First-principles data

formula; space group; theory; remark; result
Pt2Rh3Ru2; C2/m; r2SCAN meta-GGA; -; elastic constant (C46) 2.5 GPa
In5Pt2La4; P2/m; r2SCAN meta-GGA; -; "elastic constant (C44) 35.1 GPa; elastic constant (C55) 25.2 GPa; elastic constant (C66) 30.7 GPa; elastic constant (C15) -0.1 GPa; elastic constant (C25) -0.7 GPa; elastic constant (C35) 4.8 GPa"
Zr2CN; C2/c; r2SCAN meta-GGA; -; elastic constant (C46) -0.3 GPa
Pt7Ba2O18; P-1; r2SCAN meta-GGA; -; "elastic constant (C11) 244 GPa; elastic constant (C12) 101 GPa; elastic constant (C13) 92.8 GPa; elastic constant (C22) 270 GPa; elastic constant (C23) 105 GPa; elastic constant (C33) 206 GPa"
AlLa2Ge2; C2/m; r2SCAN meta-GGA; -; "elastic constant (C44) 66.2 GPa; elastic constant (C55) 29.7 GPa; elastic constant (C66) 37.1 GPa; elastic constant (C15) -12.4 GPa; elastic constant (C25) 3.2 GPa; elastic constant (C35) -6.3 GPa"
CaY2Sn2; P4/mbm; r2SCAN meta-GGA; -; "elastic constant (C11) 103 GPa; elastic constant (C12) 42.2 GPa; elastic constant (C13) 34.4 GPa; elastic constant (C33) 97.2 GPa; elastic constant (C44) 46.2 GPa; elastic constant (C66) 45.4 GPa"
L12 Rh3Ta; Pm-3m; r2SCAN meta-GGA; -; "elastic constant (C11) 449 GPa; elastic constant (C12) 206 GPa; elastic constant (C44) 203 GPa"
AuPd2Mo; P4/mmm; r2SCAN meta-GGA; -; "elastic constant (C11) 351 GPa; elastic constant (C12) 103 GPa; elastic constant (C13) 153 GPa; elastic constant (C33) 257 GPa; elastic constant (C44) 72.8 GPa; elastic constant (C66) 42.0 GPa"
C7H5ONS; P2_1; r2SCAN+rVV10; -; elastic constant (C46) -1.3 GPa
Mn9Ta2Zr; R-3m; r2SCAN meta-GGA; -; "elastic constant (C11) 207 GPa; elastic constant (C12) 19.4 GPa; elastic constant (C13) 33.3 GPa; elastic constant (C33) 220 GPa; elastic constant (C44) 78.6 GPa; elastic constant (C14) 1.1 GPa"
V3MgO8; C2/c; r2SCAN+U; -; elastic constant (C46) 0.7 GPa
Rh3BiO6; Cmmm; r2SCAN meta-GGA; -; "elastic constant (C44) 59.6 GPa; elastic constant (C55) 67.3 GPa; elastic constant (C66) 124 GPa"
HgCu2GeSe2S2; C2; r2SCAN meta-GGA; -; "elastic constant (C44) 37.7 GPa; elastic constant (C55) 22.5 GPa; elastic constant (C66) 38.0 GPa; elastic constant (C15) -11.3 GPa; elastic constant (C25) 0.0 GPa; elastic constant (C35) 7.1 GPa"
Sn4S5; I4/m; r2SCAN+rVV10; -; elastic constant (C16) -13.8 GPa
Pt6Ni2LaCaB2; Cmmm; r2SCAN meta-GGA; -; "elastic constant (C44) 62.8 GPa; elastic constant (C55) 59.1 GPa; elastic constant (C66) 84.4 GPa"
Ni4As3Se5; R3; r2SCAN meta-GGA; -; "elastic constant (C11) 158 GPa; elastic constant (C12) 53.1 GPa; elastic constant (C13) 57.8 GPa; elastic constant (C33) 156 GPa; elastic constant (C44) 59.4 GPa; elastic constant (C14) 1.8 GPa"
Zn2Pt; Cmcm; r2SCAN meta-GGA; -; "elastic constant (C44) 79.5 GPa; elastic constant (C55) 86.2 GPa; elastic constant (C66) 68.3 GPa"
NbRhP2; Pnma; r2SCAN meta-GGA; -; "elastic constant (C44) 140 GPa; elastic constant (C55) 68.0 GPa; elastic constant (C66) 116 GPa"
Co4Zr3Mg; R-3m; r2SCAN meta-GGA; -; "elastic constant (C11) 227 GPa; elastic constant (C12) 78.3 GPa; elastic constant (C13) 79.7 GPa; elastic constant (C33) 224 GPa; elastic constant (C44) 71.8 GPa; elastic constant (C14) 3.2 GPa"
γ-CaP2O6; Cc; r2SCAN meta-GGA; -; "elastic constant (C11) 108 GPa; elastic constant (C12) 50.0 GPa; elastic constant (C13) 45.1 GPa; elastic constant (C22) 136 GPa; elastic constant (C23) 47.6 GPa; elastic constant (C33) 84.4 GPa"
Pt5Pd2Co2; P-1; r2SCAN meta-GGA; -; "elastic constant (C11) 326 GPa; elastic constant (C12) 170 GPa; elastic constant (C13) 150 GPa; elastic constant (C22) 333 GPa; elastic constant (C23) 143 GPa; elastic constant (C33) 360 GPa"
SrB2F8; P-3m1; r2SCAN+rVV10; elastically unstable; "elastic constant (C11) 76.3 GPa; elastic constant (C12) 23.6 GPa; elastic constant (C13) 16.0 GPa; elastic constant (C33) 29.6 GPa; elastic constant (C44) 18.4 GPa; elastic constant (C14) -28.6 GPa"
YP7; P21/c; r2SCAN meta-GGA; -; elastic constant (C46) -7.1 GPa
InRu2Y5; I4/mcm; r2SCAN meta-GGA; -; "elastic constant (C11) 96.4 GPa; elastic constant (C12) 63.6 GPa; elastic constant (C13) 45.8 GPa; elastic constant (C33) 64.4 GPa; elastic constant (C44) 29.9 GPa; elastic constant (C66) 31.5 GPa"
Ca2Pt4AgGa3; P-4m2; r2SCAN meta-GGA; -; "elastic constant (C11) 139 GPa; elastic constant (C12) 97.1 GPa; elastic constant (C13) 102 GPa; elastic constant (C33) 179 GPa; elastic constant (C44) 26.1 GPa; elastic constant (C66) 50.1 GPa"
ScHf3Pt4; Pm; r2SCAN meta-GGA; -; "elastic constant (C11) 235 GPa; elastic constant (C12) 168 GPa; elastic constant (C13) 149 GPa; elastic constant (C22) 257 GPa; elastic constant (C23) 139 GPa; elastic constant (C33) 181 GPa"
Zn2Ba2As3; C2/m; r2SCAN+rVV10; -; "elastic constant (C11) 107 GPa; elastic constant (C12) 25.0 GPa; elastic constant (C13) 26.9 GPa; elastic constant (C22) 96.6 GPa; elastic constant (C23) 35.0 GPa; elastic constant (C33) 83.3 GPa"
AgBa8N2; C2/m; r2SCAN+rVV10; -; "elastic constant (C11) 10.3 GPa; elastic constant (C12) 7.2 GPa; elastic constant (C13) 5.2 GPa; elastic constant (C22) 9.0 GPa; elastic constant (C23) 5.9 GPa; elastic constant (C33) 11.8 GPa"
YScRuPt; P4mm; r2SCAN meta-GGA; -; "elastic constant (C11) 236 GPa; elastic constant (C12) 82.1 GPa; elastic constant (C13) 90.2 GPa; elastic constant (C33) 229 GPa; elastic constant (C44) 49.9 GPa; elastic constant (C66) 55.8 GPa"
AlIr2Ca2; C2/c; r2SCAN meta-GGA; -; "elastic constant (C11) 165 GPa; elastic constant (C12) 69.5 GPa; elastic constant (C13) 88.9 GPa; elastic constant (C22) 118 GPa; elastic constant (C23) 57.7 GPa; elastic constant (C33) 146 GPa"
AgCrS2O8; C2/m; r2SCAN+U; -; "elastic constant (C44) 27.6 GPa; elastic constant (C55) 17.9 GPa; elastic constant (C66) 39.1 GPa; elastic constant (C15) -16.1 GPa; elastic constant (C25) -18.4 GPa; elastic constant (C35) -19.2 GPa"
IrZr3S; Cmcm; r2SCAN meta-GGA; -; "elastic constant (C11) 231 GPa; elastic constant (C12) 112 GPa; elastic constant (C13) 96.3 GPa; elastic constant (C22) 182 GPa; elastic constant (C23) 103 GPa; elastic constant (C33) 236 GPa"